AuCr4Se8 (space group F-43m) was studied in r2SCAN meta-GGA, where its average Au Bader charge equals 0.12 e, its average Cr Bader charge equals 1.22 e and its average Se Bader charge equals -0.63 e.